First-principles data

When the peroxide state of self-trapped holes (charge +2) in amorphous In-Zn oxide with cation ratio In:Zn = 2:1 (average over sites at the VBM) is calculated with HISS (remark: a learned potential made the glass; not checked against measurements, and a related check on crystals missed), the transition level ε(0/+2) measured down from the CBM is 1.55 eV and the transition level ε(0/+2) measured from the VBM is 1.24 eV.

When niobium on the tantalum site (Nb_Ta) in B-tantalum pentoxide is calculated with r2SCAN with HSE06 band edges (remark: a further charge may be stable), the highest stable charge state is 0.00 e and the lowest stable charge state is -1 e.

When the polar dissociation of an isolated Mn(OH)(CO)3 molecule to Mn(OH)(CO)2⁻ and CO⁺ by electron impact is calculated with PBE0-D3(BJ)//ωB97X-D3(BJ) (remark: not checked against measurements; the double hybrid and the other functionals disagree; a ground state's spin is unsure), the thermodynamic energy threshold E_thr at 0 K is 13.71 eV.

When orthorhombic In4IrBa (#51) (r2SCAN-optimized geometry with lattice parameters b < c < a) is calculated with DFT (PBEsol), the Sharvin conductance per unit area through the (111) plane is 0.300 ×10¹⁵ S/m².

When one Cd atom on free-standing pristine hexagonal bilayer SiO2 is calculated with RPBE on r2SCAN+rVV10 geometries (remark: not checked against measurements), the penetration barrier through the sheet from the landing site is 2.34 eV.

We ran rev-vdW-DF2 on NO-covered Al-terminated θ-CuAl2(001) (1.46 nm² surface supercell) (remark: at best metastable in rev-vdW-DF2) and found that its φ (coverage 0.7 nm⁻²) is 4.41 eV and its q_Bader per adsorbate (average, 0.7 nm⁻²) is -2.28 e.

When amorphous indium gallium zinc oxide (In:Ga:Zn = 3:1:1 in atomic ratio) with interstitial oxygen (peroxide site, bond lengths at q = 0: O(1)–Ga 1.97 Å, O(1)–In 2.19 Å, O(2)–Zn 2.01 Å, O(2)–In 2.20 Å) is calculated with HSE06 (relaxed in HSE06) (remark: a learned potential made the glass; not checked against measurements, and a related check on crystals missed; the RPA puts such levels lower in energy; one site in one model), the transition level ε(-2/0) measured down from the CBM is 0.42 eV.

We ran r2SCAN+rVV10 on a free-standing (110) slab of tetragonal (P42/nmc) Hf0.5Zr0.5O2 with 6 cation layers (indices based on a 3.6 × 3.6 × 5.2 Å unit cell, layered Hf/Zr ordering, bare surfaces) (remark: not checked against measurements) and found that its E(parent bulk) − E(monoclinic P21/c bulk) is 94.9 meV per cation.

When the reaction SiMe3Cl → SiC3H9* + Cl* (SiMe3Cl = chlorotrimethylsilane) on clean tungsten (110) surface (1.13 nm² surface unit cell) is calculated with RPBE//r2SCAN+rVV10 (remark: r2SCAN+rVV10 missed its lab check on barriers), the E_TS − E_IS, with the adsorbed state as initial state (IS) is 0.74 eV and the ΔE_TS (vs. separated reactants) is 1.00 eV.

When interstitial Ru in bixbyite In2O3 (Ia-3) is calculated with HSE06 hybrid DFT, the nearest-neighbor Ru-O distance (charge state +5) is 1.92 Å, the nearest-neighbor Ru-O distance (charge state +4) is 1.91 Å, the nearest-neighbor Ru-O distance (charge state +3) is 2.02 Å and the nearest-neighbor Ru-O distance (charge state +2) is 2.15 Å.

We ran DFT (PBEsol) on the GaAs(110)-supported Au_3 cluster (bare support) (lowest-energy structure found, unreacted with the surface) (remark: the same calculation in r2SCAN+rVV10 missed its lab check) and found that its E_b/n relative to isolated adatoms (positive = attractive) is 0.61 eV, its energy required to detach a single atom from the cluster onto the bare surface as an isolated adatom is 0.74 eV, its E/atom above the bulk metal is 0.62 eV and its average binding energy per atom of the supported cluster, free-atom reference (positive = bound) is 3.12 eV.

When a surface Si atom (bonded to O and 2 C, and to O of the adsorbate; 1.6 Å below the adsorbate-free surface's top heavy atom) beside reacted RuO4 (turned into CH3O4Ru (with CH3 from the slab, on Si)) on amorphous SiO2 with 2.1 OSiMe3 and 2.1 OH per nm² (surface coverage 0.69 nm⁻²) is calculated with PBEsol ΔSCF on r2SCAN+rVV10 geometries (remark: its lab check passed, but had no case like this; one small patch, and a learned potential made the glass; the surface is metastable, as it has a lower form; other products may be lower), the Si 2p3/2 XPS binding energy referred to the vacuum level of the surface before adsorption and calibrated to a single measured peak is 106.22 eV and the Si 2p3/2 binding energy shift relative to the substrate peak is -1.91 eV.

When the gas-phase EI fragmentation WSCl + e⁻ → [WCl]⁺ + S + 2e⁻ is calculated with CCSD(T)//ωB97X-D3(BJ) (remark: not checked against measurements), the thermodynamic energy threshold E_thr at 0 K is 13.49 eV.

We ran transition-state theory on optB88-vdW//r2SCAN+rVV10 on the reaction Hf(NMe2)4 → C8H23HfN4* + H* (by C-H scission; Hf(NMe2)4 = tetrakis(dimethylamido)hafnium) at a full inhibitor layer of CF3COOH (bound by CF3COOH → C2O2F3* + ½ H2; 6.3 per nm²) on clean ruthenium (0001) surface (1.57 nm² supercell, gas pressure 10 Pa) (remark: not checked against measurements; a higher saddle may lie on the way; assumes that the H is carried off; other bonds change too; the adsorbed precursor is ionized, so this holds only at about one per cell; the inhibitors move aside, over an unknown barrier; with estimated vibrations) and found that its log10 of net reaction events per site per second at 150 °C, disregarding competing reactions is -33.2, its log10 of net reaction events per site per second at 250 °C, disregarding competing reactions is -28.2 and its log10 of net reaction events per site per second at 350 °C, disregarding competing reactions is -24.7.

When the ligand transfer F* + Hacac → acac* + HF, which hands acac to a top In atom (originally bonded to 6 F) on (01-12) surface of InF3 (surface unit cell of 1.17 nm²) is calculated with HSE06-D3(BJ)//r2SCAN+rVV10 (remark: not checked against measurements), the adsorption energy before reaction (negative if bound) is -1.02 eV, the reaction energy from the separated reactants to the adsorbed products, before desorption is -0.68 eV and the overall reaction energy for the lowest-energy surface structure found, separated reactants to separated products is -0.41 eV.

When the reaction Ru(acac)3* → Ru(CH3C(O)CC(CH3)O)(acac)2* + H* on Al-terminated RuAl(100) precovered with 1.2 acac per nm² (1.61 nm² cell, acac: acetylacetonate) is calculated with optB88-vdW//rev-vdW-DF2 (remark: the same calculation in rev-vdW-DF2 missed its lab check on clean surfaces' barriers; the barrier may be too high, as the path starts above the reactants' lowest state; any barrier to entering the layer is left out), the TS energy vs. gas-phase reactant is -1.97 eV.